Ti5Si3 (P63/mcm) (Mn5Si3-type structure, in shear on (01-10) along [2-1-10], other stresses relaxed) was studied in DFT (r2SCAN) (remark: run without spin, though a magnetic state lies lower at the highest stress), where its distance between the Ti-Ti neighbours that the load stretches most (at 17.5% shear strain) equals 3.488 Å, its distance between the Ti-Ti neighbours that the load stretches most (at 21% shear strain) equals 3.563 Å, its distance between the Ti-Ti neighbours that the load stretches most (at 24.5% shear strain) equals 3.635 Å, its distance between the Ti-Ti neighbours that the load stretches most (at 28% shear strain) equals 3.689 Å and its distance between the Ti-Ti neighbours that the load stretches most (at 29.8% shear strain) equals 3.691 Å.
Within r2SCAN ΔSCF on r2SCAN+rVV10 geometries, a Ta atom (bonded to 5 Cl, and to F of the surface) of intact adsorbed TaCl5 on fluorinated monoclinic HfO2(-111) surface (18.3 F/nm²) (coverage 0.76 per nm²) (remark: not checked against measurements; the surface is metastable, as it has a lower form; partly dissociated, with a bond stretched by over 18%; a bond of the surface opens; less sure for a transition metal in a compound) is found to have a core-level Ta 4f7/2 binding-energy shift (relative to Ta bonded to 5 Cl in gaseous TaCl5) of 0.50 eV, an initial-state part of the Ta 4f7/2 shift (relative to Ta bonded to 5 Cl in gaseous TaCl5) of 1.34 eV and a final-state (screening) part of the Ta 4f7/2 shift (relative to Ta bonded to 5 Cl in gaseous TaCl5) of -0.84 eV.
Within r2SCAN molecular dynamics, one impact of a neutral 15 eV Ar atom on bare Si0.5Ge0.5(100), with buckled dimers (p(2×2)) (incident along the normal, aimed at a point 0.1 Å from the middle of the widest gap between the top atoms, on a line that passes 0.51 Å from Ge 2.9 Å below the top and 1.52 Å from Ge 4.3 Å below the top, slab at 0 K, depths below the host's highest atom, negative above it) (remark: one trajectory, not a mean) is found to have a kinetic energy of the projectile (at 1.3 fs) of 15.03 eV, a kinetic energy of the projectile (at 8.9 fs) of 14.99 eV, a kinetic energy of the projectile (at 16.6 fs) of 14.72 eV, a kinetic energy of the projectile (at 24.4 fs) of 13.68 eV, a kinetic energy of the projectile (at 32.7 fs) of 10.64 eV and a kinetic energy of the projectile (at 45.8 fs) of 3.36 eV.
Within hybrid DFT (HSE06), tantalum incorporated on the hafnium sublattice adjacent to yttrium incorporated on the zirconium sublattice in HZO (HfZrO4) (Pc) (polar orthorhombic phase, Hf and Zr in alternate (001) planes, charge -1, spin 1/2, about C1 symmetry, nucleus: Hf with 7 O at 2.05 to 2.28 Å, 3.79 Å from the atom with the most spin) (remark: hardly checked against measurements for such a metal; the isotropic part lacks core polarization) is found to have an isotropic ¹⁷⁷Hf hyperfine coupling a of 3.23 MHz and an axial ¹⁷⁷Hf hyperfine coupling b (A∥ = a + 2b) of 0.40 MHz.
Within rev-vdW-DF2, the dissociation of adsorbed NbCl5 into adsorbed NbCl4 and Cl on the Nb-covered, Si-terminated NbSi2(10-12) surface (16.9 Nb nm⁻²) (1.53 nm² cell) (remark: this method missed its lab check on clean surfaces' barriers; the surface itself rearranges; counts from the reactant's rearranged layer; the top may be too high, as its layer is in a higher form than the reactant's; the layer is metastable; only an estimate, as no saddle converged; the clean surface's value is doubtful) is found to have an energy of the transition state less that on the clean surface, both relative to the gas of -4.53 eV.
Within RPBE//rev-vdW-DF2, SiH3N(C(CH3)(NCH(CH3)2))(CH(CH3)2)(ads) on Cu(111) (remark: the same calculation in rev-vdW-DF2 missed its lab check; a lower, chelated state may have been missed) is found to have an adsorption energy (negative if bound) of 1.30 eV and a formation energy (against CH4(g), NH3(g), SiH4(g) and H2(g)) of 9.61 eV.
The reaction NH2(surface) + HCl(g) → Cl(surface) + NH3(g) on β-Si3N4(10-10) with surface densities of 4.5 nm⁻² NH2 and 4.5 nm⁻² NH, following replacement of 3.0 nm⁻² NH2 with Cl (1.32 nm² cell) was studied in RPBE//r2SCAN+rVV10 (remark: not checked against measurements), where its mean reaction energy (from zero up to this coverage) equals -0.24 eV and its mean reaction energy (from 1.5 per nm² up to this coverage) equals -0.18 eV.
Chlorine incorporated on the oxygen sublattice adjacent to fluorine incorporated on the oxygen sublattice in α-aluminium oxide (charge -1, spin 1/2, about C1 symmetry, nucleus: O with 4 Al at 1.79 to 2.02 Å, 2.67 Å from the atom with the most spin) was studied in hybrid DFT (HSE06) (remark: this charge is never the stable one), where its principal ¹⁷O hyperfine value (smallest in size) equals -82.9 MHz, its principal ¹⁷O hyperfine value (middle in size) equals -83.3 MHz, its principal ¹⁷O hyperfine value (largest in size) equals -115 MHz and its core-polarization part of the isotropic ¹⁷O hyperfine coupling equals 7.34 MHz.
W migration by the vacancy mechanism in TiAl3 (I4/mmm) (starting from W on Al's site and a vacancy of Al, whose lowest pair has W moved to Ti's site, rich limits set by the pure elements or spontaneous vacancies, ignoring other compounds) was studied in DFT (r2SCAN) (remark: this method missed its lab check; a lower, disordered structure isn't counted; an upper bound; diffusion in real samples may be far faster), where its activation energy of diffusion with equilibrium vacancies (Ti-rich) equals 2.98 eV and its activation energy of diffusion with equilibrium vacancies (Al-rich) equals 3.56 eV.
Within LC-ωPBE-D3(BJ)/SMD//B3LYP-D4, neutral aqueous hydrolysis of Si(OSiH3)F2–OSiH3 (a cluster mimicking SiO2) at the Si–O bond (1 further explicit water, in pure water, associative path) (remark: this method missed its lab check; the change with temperature is unreliable) is found to have a log10 of the Eyring rate per bond in s⁻¹ (80 °C, in pure water) of 0.8 and a log10 of the Eyring rate per bond in s⁻¹ (160 °C, in pure water) of 1.4.
the third transition state in the aqueous cleavage of the Si-Si bond of SiH(OH)-SiH2 in the ring SiH(OH)(SiH2)5 (a cluster model of amorphous silicon) by HF2⁻ (3 further explicit waters, etchant at 1 mol/L, associative path; at this point: 3 H transfers) was studied in ωB97M-V/SMD//B3LYP-D4, where its intrinsic atomic orbital charge on the central Si equals 1.29 e and its intrinsic atomic orbital charge on the leaving Si equals -0.13 e.
A C atom (in C3H8N; bonded to 3 H and N) of reacted Ti(NEtMe)4 (split into C9H24N3Ti (on Si and Ti) and C3H8N (on Ti)) on clean C54-TiSi2(001) (coverage 0.64 per nm²) was studied in PBEsol ΔSCF on r2SCAN+rVV10 geometries (remark: not checked against measurements; the thin slab distorts; the surface is metastable, as it has a lower form; other products may be lower), where its core-level C 1s binding-energy shift (relative to C bonded to 3 H and N in gaseous Ti(NEtMe)4, a mean over 4 such atoms, after adding the adsorbate-free surface's work function) equals -1.62 eV.